{"formula": "intermetallic Ti5AlPb2", "sg": "#140", "case": "(101) slab, 11.6 Å thick layer", "xc": "r²SCAN+SOC", "work function φ [eV]": 3.8}